{"formula": "ScMgAg4", "sg": "Cmmm", "xc": "r2SCAN", "interband part of Im ε(ω) at a photon energy of 0.5 eV": 51, "interband part of Im ε(ω) at a photon energy of 0.75 eV": 26, "interband part of Im ε(ω) at a photon energy of 1 eV": 16, "interband part of Im ε(ω) at a photon energy of 1.25 eV": 15, "interband part of Im ε(ω) at a photon energy of 1.5 eV": 15, "interband part of Im ε(ω) at a photon energy of 2 eV": 14}
{"formula": "La2Pd3PtP4", "sg": "P-4m2", "xc": "r2SCAN", "interband part of Im ε(ω) at a photon energy of 0.5 eV": 53, "interband part of Im ε(ω) at a photon energy of 0.75 eV": 44, "interband part of Im ε(ω) at a photon energy of 1 eV": 35, "interband part of Im ε(ω) at a photon energy of 1.25 eV": 18, "interband part of Im ε(ω) at a photon energy of 1.5 eV": 12, "interband part of Im ε(ω) at a photon energy of 2 eV": 13}
{"formula": "Fe5ZnAl2", "sg": "I4/mmm, no. 139", "xc": "r2SCAN", "interband part of Im ε(ω) at a photon energy of 0.5 eV": 100, "interband part of Im ε(ω) at a photon energy of 0.75 eV": 44, "interband part of Im ε(ω) at a photon energy of 1 eV": 31, "interband part of Im ε(ω) at a photon energy of 1.25 eV": 24, "interband part of Im ε(ω) at a photon energy of 1.5 eV": 18, "interband part of Im ε(ω) at a photon energy of 2 eV": 14}
{"formula": "Ta4BTe5", "sg": "C2/m, no. 12", "xc": "r2SCAN", "interband part of Im ε(ω) at a photon energy of 3 eV": 11, "interband part of Im ε(ω) at a photon energy of 5 eV": 11}
{"formula": "Zr2Ru3Al", "sg": "P4/mmm, no. 123", "xc": "r2SCAN", "interband part of Im ε(ω) at a photon energy of 0.5 eV": 23, "interband part of Im ε(ω) at a photon energy of 0.75 eV": 10, "interband part of Im ε(ω) at a photon energy of 1 eV": 7.9, "interband part of Im ε(ω) at a photon energy of 1.25 eV": 15, "interband part of Im ε(ω) at a photon energy of 1.5 eV": 19, "interband part of Im ε(ω) at a photon energy of 2 eV": 20}
{"formula": "Zn8Ga6Al", "sg": "R-3, no. 148", "xc": "r2SCAN", "interband part of Im ε(ω) at a photon energy of 0.5 eV": 191, "interband part of Im ε(ω) at a photon energy of 0.75 eV": 129, "interband part of Im ε(ω) at a photon energy of 1 eV": 104, "interband part of Im ε(ω) at a photon energy of 1.25 eV": 85, "interband part of Im ε(ω) at a photon energy of 1.5 eV": 66, "interband part of Im ε(ω) at a photon energy of 2 eV": 32}
{"formula": "BaIn2Sn2", "sg": "I4/mmm, no. 139", "xc": "r2SCAN", "interband part of Im ε(ω) at a photon energy of 0.5 eV": 75, "interband part of Im ε(ω) at a photon energy of 0.75 eV": 56, "interband part of Im ε(ω) at a photon energy of 1 eV": 38, "interband part of Im ε(ω) at a photon energy of 1.25 eV": 27, "interband part of Im ε(ω) at a photon energy of 1.5 eV": 23, "interband part of Im ε(ω) at a photon energy of 2 eV": 24}
{"formula": "Cu5Ag2", "sg": "C2/m, no. 12", "xc": "r2SCAN", "interband part of Im ε(ω) at a photon energy of 3 eV": 6.0, "interband part of Im ε(ω) at a photon energy of 5 eV": 5.2}
{"formula": "Li4NbO4", "sg": "I4/m, no. 87", "xc": "r2SCAN", "interband part of Im ε(ω) at a photon energy of 0.5 eV": 0.00, "interband part of Im ε(ω) at a photon energy of 0.75 eV": 0.00, "interband part of Im ε(ω) at a photon energy of 1 eV": 0.00, "interband part of Im ε(ω) at a photon energy of 1.25 eV": 0.00, "interband part of Im ε(ω) at a photon energy of 1.5 eV": 0.00, "interband part of Im ε(ω) at a photon energy of 2 eV": 0.00}
{"formula": "MgTaIr2", "sg": "Pmmm", "xc": "r2SCAN", "interband part of Im ε(ω) at a photon energy of 0.5 eV": 24, "interband part of Im ε(ω) at a photon energy of 0.75 eV": 14, "interband part of Im ε(ω) at a photon energy of 1 eV": 15, "interband part of Im ε(ω) at a photon energy of 1.25 eV": 17, "interband part of Im ε(ω) at a photon energy of 1.5 eV": 18, "interband part of Im ε(ω) at a photon energy of 2 eV": 19}
{"formula": "PtAu2In4", "sg": "P-1, no. 2", "xc": "r2SCAN", "interband part of Im ε(ω) at a photon energy of 3 eV": 9.9, "interband part of Im ε(ω) at a photon energy of 5 eV": 4.0}
{"formula": "Ag8Zn4Ga", "sg": "C2/m", "xc": "r2SCAN", "interband part of Im ε(ω) at a photon energy of 3 eV": 6.3, "interband part of Im ε(ω) at a photon energy of 5 eV": 3.4}
{"formula": "SrCuIn2", "sg": "Cmcm, no. 63", "xc": "r2SCAN", "interband part of Im ε(ω) at a photon energy of 0.5 eV": 45, "interband part of Im ε(ω) at a photon energy of 0.75 eV": 33, "interband part of Im ε(ω) at a photon energy of 1 eV": 26, "interband part of Im ε(ω) at a photon energy of 1.25 eV": 23, "interband part of Im ε(ω) at a photon energy of 1.5 eV": 20, "interband part of Im ε(ω) at a photon energy of 2 eV": 20}
{"formula": "SrCu2Ga3", "sg": "P6/mmm, no. 191", "xc": "r2SCAN", "interband part of Im ε(ω) at a photon energy of 0.5 eV": 19, "interband part of Im ε(ω) at a photon energy of 0.75 eV": 14, "interband part of Im ε(ω) at a photon energy of 1 eV": 30, "interband part of Im ε(ω) at a photon energy of 1.25 eV": 48, "interband part of Im ε(ω) at a photon energy of 1.5 eV": 34, "interband part of Im ε(ω) at a photon energy of 2 eV": 14}
{"formula": "Mg2AgSn", "sg": "P2_1/m, no. 11", "xc": "r2SCAN", "interband part of Im ε(ω) at a photon energy of 3 eV": 17, "interband part of Im ε(ω) at a photon energy of 5 eV": 2.6}
{"formula": "Sr4Pt", "sg": "Pm-3m, no. 221", "xc": "r2SCAN", "interband part of Im ε(ω) at a photon energy of 0.5 eV": 26, "interband part of Im ε(ω) at a photon energy of 0.75 eV": 32, "interband part of Im ε(ω) at a photon energy of 1 eV": 29, "interband part of Im ε(ω) at a photon energy of 1.25 eV": 24, "interband part of Im ε(ω) at a photon energy of 1.5 eV": 17, "interband part of Im ε(ω) at a photon energy of 2 eV": 6.1}
{"formula": "CrHfN2", "sg": "I41/amd", "xc": "r2SCAN", "interband part of Im ε(ω) at a photon energy of 3 eV": 4.4, "interband part of Im ε(ω) at a photon energy of 5 eV": 7.4}
{"formula": "Al8Ge", "sg": "I4/mmm, no. 139", "xc": "r2SCAN", "interband part of Im ε(ω) at a photon energy of 3 eV": 7.6, "interband part of Im ε(ω) at a photon energy of 5 eV": 1.5}
{"formula": "Sr2CaMg9", "sg": "R-3m, no. 166", "xc": "r2SCAN", "interband part of Im ε(ω) at a photon energy of 0.5 eV": 87, "interband part of Im ε(ω) at a photon energy of 0.75 eV": 56, "interband part of Im ε(ω) at a photon energy of 1 eV": 37, "interband part of Im ε(ω) at a photon energy of 1.25 eV": 20, "interband part of Im ε(ω) at a photon energy of 1.5 eV": 12, "interband part of Im ε(ω) at a photon energy of 2 eV": 10}
{"formula": "Pt3Cu4Au", "sg": "I4/mmm", "xc": "r2SCAN", "interband part of Im ε(ω) at a photon energy of 3 eV": 12, "interband part of Im ε(ω) at a photon energy of 5 eV": 5.3}
{"formula": "HfZrIrPd", "sg": "F-43m, no. 216", "xc": "r2SCAN", "interband part of Im ε(ω) at a photon energy of 0.5 eV": 67, "interband part of Im ε(ω) at a photon energy of 0.75 eV": 54, "interband part of Im ε(ω) at a photon energy of 1 eV": 46, "interband part of Im ε(ω) at a photon energy of 1.25 eV": 23, "interband part of Im ε(ω) at a photon energy of 1.5 eV": 16, "interband part of Im ε(ω) at a photon energy of 2 eV": 8.8}
{"formula": "Ag2Au3Zn2", "sg": "Immm, no. 71", "xc": "r2SCAN", "interband part of Im ε(ω) at a photon energy of 0.5 eV": 75, "interband part of Im ε(ω) at a photon energy of 0.75 eV": 46, "interband part of Im ε(ω) at a photon energy of 1 eV": 27, "interband part of Im ε(ω) at a photon energy of 1.25 eV": 18, "interband part of Im ε(ω) at a photon energy of 1.5 eV": 13, "interband part of Im ε(ω) at a photon energy of 2 eV": 10}
{"formula": "Ca2RuPt3Si4", "sg": "P-4m2, no. 115", "xc": "r2SCAN", "interband part of Im ε(ω) at a photon energy of 3 eV": 8.6, "interband part of Im ε(ω) at a photon energy of 5 eV": 6.6}
{"formula": "GdFe2Ge2", "sg": "I4/mmm, no. 139", "xc": "r2SCAN", "interband part of Im ε(ω) at a photon energy of 3 eV": 11, "interband part of Im ε(ω) at a photon energy of 5 eV": 8.4}
{"formula": "ordered BaAl2Ge1.5Si0.5", "sg": "P-4m2, no. 115", "xc": "r2SCAN", "interband part of Im ε(ω) at a photon energy of 0.5 eV": 22, "interband part of Im ε(ω) at a photon energy of 0.75 eV": 26, "interband part of Im ε(ω) at a photon energy of 1 eV": 15, "interband part of Im ε(ω) at a photon energy of 1.25 eV": 15, "interband part of Im ε(ω) at a photon energy of 1.5 eV": 16, "interband part of Im ε(ω) at a photon energy of 2 eV": 18}
{"formula": "FeCoAl2", "sg": "P4/mmm, no. 123", "xc": "r2SCAN", "interband part of Im ε(ω) at a photon energy of 3 eV": 11, "interband part of Im ε(ω) at a photon energy of 5 eV": 10}
{"formula": "Ba2MgAu3Sb4", "sg": "P-4m2, no. 115", "xc": "r2SCAN+rVV10", "interband part of Im ε(ω) at a photon energy of 0.5 eV": 22, "interband part of Im ε(ω) at a photon energy of 0.75 eV": 12, "interband part of Im ε(ω) at a photon energy of 1 eV": 8.9, "interband part of Im ε(ω) at a photon energy of 1.25 eV": 8.1, "interband part of Im ε(ω) at a photon energy of 1.5 eV": 11, "interband part of Im ε(ω) at a photon energy of 2 eV": 14}
{"formula": "ZrFeNiAl", "sg": "F-43m", "xc": "r2SCAN", "interband part of Im ε(ω) at a photon energy of 0.5 eV": 71, "interband part of Im ε(ω) at a photon energy of 0.75 eV": 41, "interband part of Im ε(ω) at a photon energy of 1 eV": 27, "interband part of Im ε(ω) at a photon energy of 1.25 eV": 19, "interband part of Im ε(ω) at a photon energy of 1.5 eV": 17, "interband part of Im ε(ω) at a photon energy of 2 eV": 17}
{"formula": "Ag4In2Ga", "sg": "P3m1, no. 156", "xc": "r2SCAN", "interband part of Im ε(ω) at a photon energy of 3 eV": 6.0, "interband part of Im ε(ω) at a photon energy of 5 eV": 2.9}
{"formula": "gray arsenic", "xc": "r2SCAN+rVV10", "interband part of Im ε(ω) at a photon energy of 3 eV": 25, "interband part of Im ε(ω) at a photon energy of 5 eV": 9.0}
{"formula": "W2Ir9Pt", "sg": "P4/mmm", "xc": "r2SCAN", "interband part of Im ε(ω) at a photon energy of 3 eV": 27, "interband part of Im ε(ω) at a photon energy of 5 eV": 10}
{"formula": "Sc5Pt6Al", "sg": "Immm, no. 71", "xc": "r2SCAN", "interband part of Im ε(ω) at a photon energy of 0.5 eV": 114, "interband part of Im ε(ω) at a photon energy of 0.75 eV": 35, "interband part of Im ε(ω) at a photon energy of 1 eV": 16, "interband part of Im ε(ω) at a photon energy of 1.25 eV": 9.3, "interband part of Im ε(ω) at a photon energy of 1.5 eV": 7.0, "interband part of Im ε(ω) at a photon energy of 2 eV": 5.6}